Cd₂Fe₇MnTa₂ in Pm
functional: hybrid DFT (HSE06)
remark: doubtful: it includes the strain energy of another functional's geometry
E_mix (ref. TaFe₄Cd and TaMn₄Cd, both F4̄3m): -4.674 meV per atom